{"formula": "SnPd14Mn", "sg": "P4/mmm", "xc": "DFT (r2SCAN)", "orbital-resolved DOS at EF for Mn 3d (eV⁻¹ per Mn atom)": 0.10, "orbital-resolved DOS at EF for Pd 4d (eV⁻¹ per Pd atom)": 1.02, "orbital-resolved DOS at EF for Sn 5s (eV⁻¹ per Sn atom)": 0.096, "orbital-resolved DOS at EF for Sn 5p (eV⁻¹ per Sn atom)": 0.28}
{"formula": "Bi2AuPu", "sg": "P4/nmm", "xc": "r²SCAN+rVV10", "orbital-resolved DOS at EF for Pu 6d (eV⁻¹ per Pu atom)": 0.21, "orbital-resolved DOS at EF for Pu 5f (eV⁻¹ per Pu atom)": 1.56, "orbital-resolved DOS at EF for Au 5d (eV⁻¹ per Au atom)": 0.051, "orbital-resolved DOS at EF for Bi 6s (eV⁻¹ per Bi atom)": 0.018, "orbital-resolved DOS at EF for Bi 6p (eV⁻¹ per Bi atom)": 0.29}
{"formula": "AcSnH", "sg": "Cmcm", "xc": "DFT (r2SCAN)", "orbital-resolved DOS at EF for Ac 6d (eV⁻¹ per Ac atom)": 0.37, "orbital-resolved DOS at EF for Ac 5f (eV⁻¹ per Ac atom)": 0.056, "orbital-resolved DOS at EF for Sn 5s (eV⁻¹ per Sn atom)": 0.019, "orbital-resolved DOS at EF for Sn 5p (eV⁻¹ per Sn atom)": 0.15, "orbital-resolved DOS at EF for H 1s (eV⁻¹ per H atom)": 0.009}
{"formula": "IrAlCaO6", "sg": "P-31c", "xc": "DFT (r2SCAN)", "orbital-resolved DOS at EF for Ca 3d (eV⁻¹ per Ca atom)": 0.034, "orbital-resolved DOS at EF for Al 3p (eV⁻¹ per Al atom)": 0.018, "orbital-resolved DOS at EF for Ir 5d (eV⁻¹ per Ir atom)": 0.72, "orbital-resolved DOS at EF for O 2p (eV⁻¹ per O atom)": 0.20}